DFT results

Compound  Symmetry  System  Method  Remark  Result
elemental silicon  -  (Se_{Si}–Hᵢ) defect complex, total magnetic moment 0 μB for q = +1 and 1 μB for q = 0  DD-r2SCAN  depends on the cell's size; such values missed their lab check  FWHM at 0 K of the luminescence from hole capture by a centre of charge 0 0.07 eV
SiF₂I adsorbed on the (010) surface of NiSi with mixed Ni/Si termination (lattice parameters b < a < c)  -  -  rev-vdW-DF2  -  q_Bader(ads) -0.33 e; ΔΦ (after minus before adsorption) at one adsorbate per 1.16 nm² 0.07 eV; highest adsorbate normal-mode frequency (harmonic approximation) 871 1/cm
clean Si0.75Ge0.25(001)-2×1  -  band of the Si-H stretch of SiH3 bonded to Si (one mode per cell) at the reacting site after the step SiH4(g) → SiH3* + H* (at the two atoms of one dimer (bare Si and bare Si)), simulation cell of 2.4 nm²  r2SCAN+rVV10  the product may have lower forms  harmonic frequency 2206 1/cm; 0→1 transition wavenumber (Morse oscillator estimate) 2129 1/cm; harmonic frequency of the deuterated isotopologue (D replacing H) 1592 1/cm
F at the bcc Mo Σ11 (332)[11̄0] symmetric tilt boundary  -  A = 0.93 nm² per solute  RPBE  only its sign in r2SCAN was checked against measurements  solute-induced change in the work of separation per solute atom in the Rice-Wang model, lowest-energy site on either fracture surface (negative = embrittling) -3.54 eV
gallium monoarsenide  -  point defect Pt_{Ga}, total magnetic moment 1 μB for q = 0 and 0 μB for q = -1  HISS  the spin is unsure; a lower electronic state was found; such values missed their lab check  vertical emission energy for radiative electron capture at charge state 0 0.74 eV; Franck-Condon photoionization energy for electron release from charge -1 1.12 eV; vertical photoluminescence energy for hole capture at charge -1 0.60 eV; vertical photoionization energy for hole emission from charge state 0 0.98 eV
α-quartz SiO2  P3221  Tc on Si's site, charge +2, spin 1/2, about C2 symmetry, nucleus: Si with 4 O at 1.58 to 1.74 Å, 3.28 Å from the atom with the most spin, mean of 2 alike  PBEsol on HSE06 geometries  -  atomic spin population (Voronoi partitioning) 0.003 electrons
AlH₃Cl* dissociation to AlH₃* + Cl* at the (110) surface of tungsten  -  -  optB88-vdW//rev-vdW-DF2  the same calculation in rev-vdW-DF2 missed its lab check  activation barrier relative to the adsorbed reactant 0.43 eV
C  Fd-3m  interstitial Na  DFT (r2SCAN)  this charge state isn't settled  Q_Bader(Na), q = -1 0.74 e
an isolated pair of neutral K and Y atoms  -  lowest electronic state found, head-on collision, by centre-of-mass energy  scalar-relativistic Hartree-Fock  not checked against measurements  minimum internuclear distance at a collision energy of 1000 eV 0.555 Å; minimum internuclear distance at a collision energy of 3000 eV 0.3798 Å
the reaction Ru(CH2CHCHCH2)(PhEt)* → Ru(PhEt)* + CH2CHCHCH2* on Ru(10-11)  -  PhEt: ethylbenzene  rev-vdW-DF2  this method missed its lab check; the barrier may be far too high, as the path may not begin at the reactant's lowest pose; the saddle is mainly another motion than the bond's breaking  activation barrier relative to the adsorbed reactant 0.56 eV; transition-state energy referenced to the vapour-phase reactant -4.48 eV
gaseous RhI4  -  name: rhodium tetraiodide  r2SCAN-D4//ωB97X-D3(BJ)  not checked against measurements; probably a little low, as the bonds to iodine come out too short  vertical electron affinity 3.41 eV
splitting of surface-bound SiH into adsorbed hydrogen and silicon atoms on Ir(111)  -  -  harmonic transition-state theory on RPBE//rev-vdW-DF2  the saddle is mainly another motion than the bond's breaking  log10(kf/s⁻¹) at 200 °C 5.4; log10(kf/s⁻¹) at 300 °C 6.8; log10(kf/s⁻¹) at 400 °C 7.7; 300 °C reverse rate constant per site at unit coverages, log10(k/s⁻¹) 7.4
CoSi  P213  free-standing 0.66 nm thick (100) film, 12 atomic layers, both faces Co/Si-terminated and cut 0.87 Å above the next Co/Si layer, with 5.2 N atoms/nm² adsorbed in an ordered layer on the top face  RPBE on rescaled r2SCAN geometries  functionals differ widely on its moments  largest local magnetic moment on any atom 0.53 Bohr magnetons; minimum atomic magnetic moment m_min (negative when opposite to the largest moment) -0.02 Bohr magnetons; Σμ_i over all atoms in the 13-atom cell 1.38 Bohr magnetons
amorphous Si₃N₄ (NH₂: 4.3 nm⁻², NH: 4.3 nm⁻²)  -  O atom (in CH3O3S; bonded to S, and to Si of the surface) of reacted MeSO3H (split into CH3O3S (on Si) and H (on N)), adsorbate coverage of 0.86 per nm²  HSE06 ΔSCF on r2SCAN+rVV10 geometries  not checked against measurements; one small patch, and a learned potential made the glass; the surface is metastable, as it has a lower form; other products may be lower  ΔBE(O 1s) relative to gas-phase MeSO3H (O bonded to S) -1.01 eV
amorphous HfO₂ surface with an initial OH density of 6.7 nm⁻², after uptake of 6.7 HCl nm⁻²  -  cell area 1.20 nm²  HSE06//r2SCAN+rVV10  a rebuilt layer, which a real surface needn't reach; one patch of a glass that a learned potential made  surface-modification-induced change in vacuum level relative to the electrostatic potential at the slab center 1.59 eV
amorphous In-Ga-Zn oxide (In:Ga:Zn = 1:1:4)  -  O atom (bonded to 2 In and 1 Zn; 2.56 Å from the defect) at an O vacancy holding one H (charge -1; as H on metal; the missing O was bonded to 1 In, 1 Ga and 1 Zn; nearest metals Ga at 2.0 Å, In at 2.1 Å, Zn at 2.4 Å, In at 3.2 Å and Zn at 3.5 Å)  DFT (r2SCAN)  such values missed their lab check; a learned potential made the glass; it may ionize in a larger cell; metals trap two of the electrons, and in HSE06 such forms are almost never as stable as charge +1  NQCC C_Q for ¹⁷O 4.25 MHz; quadrupole asymmetry parameter η 0.48
the gas-phase ion-pair formation e⁻ + W(OMe) → W⁺ + OCH3⁻ + e⁻  -  -  CCSD(T)//ωB97X-D3(BJ)  not checked against measurements; a ground state's spin is unsure  thermochemical reaction threshold ΔE(0 K) 10.14 eV
NC(O)O* dissociation to CO₂* + N* at the (111) surface of copper  -  -  harmonic transition-state theory on optB88-vdW//rev-vdW-DF2  the same calculation in rev-vdW-DF2 missed its lab check on barriers  log10(kf/s⁻¹) at 200 °C 8.3; log10(kf/s⁻¹) at 300 °C 9.3; log10(kf/s⁻¹) at 400 °C 9.9; 300 °C reverse rate constant per site at unit coverages, log10(k/s⁻¹) 9.2
indium gallium zinc oxide  P2/m, no. 10  point defect Zn_{Ga}, ordered cations, spin moment of 1 μB in the 0 charge state and 0 μB in the -1 charge state  DFT (r2SCAN)  such values missed their lab check  ħΩ (charge 0, 0/-1 configuration coordinate) 28 meV; lattice relaxation energy in charge state -1, starting from the relaxed structure of charge state 0 0.44 eV; electron–phonon coupling strength (Huang–Rhys factor) in charge state -1, from the geometry of charge state 0 9.1; ħΩ (charge -1, 0/-1 configuration coordinate) 32 meV; PL FWHM (0 K, electron capture, initial charge 0) 0.38 eV
PbSnO₃ (perovskite)  -  unstressed R3c structure, pseudo-cubic axes ordered a ≤ b ≤ c  DFT (LDA)  not checked against measurements; the cell is polar, so this may be a frozen ferroelectric's response  ionic polarisation (point-charge model, formal valences) 31.0 μC/cm²
the gas-phase insertion AlH(CH3)2 + SiF2 → Al(SiHF2)(CH3)2  -  -  collision theory for hard spheres 5 Å across  not checked against measurements; no saddle was found, and the real rate may be far lower; may be far slower at low pressure  base-10 logarithm of an upper limit to the limiting high-pressure rate constant k∞ in cm³ molecule⁻¹ s⁻¹ at 100 °C -9.4; base-10 logarithm of an upper limit to the limiting high-pressure rate constant k∞ in cm³ molecule⁻¹ s⁻¹ at 200 °C -9.3; base-10 logarithm of an upper limit to the limiting high-pressure rate constant k∞ in cm³ molecule⁻¹ s⁻¹ at 300 °C -9.3; base-10 logarithm of an upper limit to the limiting high-pressure rate constant k∞ in cm³ molecule⁻¹ s⁻¹ at 400 °C -9.3
Nb6Zn7  R-3m  -  r2SCAN+rVV10//rev-vdW-DF2  not checked against measurements  Gibbs formation energy at 200 °C, harmonic phonons -0.177 eV per atom; Gibbs formation energy at 300 °C, harmonic phonons -0.169 eV per atom; Gibbs formation energy at 400 °C, harmonic phonons -0.161 eV per atom
ThCr2Si2-type SrRh₂As₂  -  at the r2SCAN equilibrium geometry  r2SCAN + SOC + Boltzmann transport with a constant relaxation time  the same calculation in r2SCAN missed its lab check on Hall coefficients for a constant mean free path; the mean Hall coefficient's sign depends on the scattering that is assumed  ordinary low-field Hall coefficient RH for B ∥ a at 295 K (negative for electrons) 1.18 ×10⁻¹⁰ m³/C; ordinary weak-field Hall coefficient at 295 K with the field along the c axis (negative for electron-like carriers) 0.136 ×10⁻¹⁰ m³/C; ordinary Hall effect (OHE) coefficient averaged over orientations at 295 K (weak field, negative for electrons) 0.835 ×10⁻¹⁰ m³/C
gas-phase DEA pathway of MoO(OH)₂ with MoO(OH)⁻ as the ionic fragment and OH as the neutral fragment  -  -  CCSD(T)//ωB97X-D3(BJ)  not checked against measurements; some of this molecule's thresholds have a large triples correction; a ground state's spin is unsure  thermochemical reaction threshold ΔE(0 K) 3.30 eV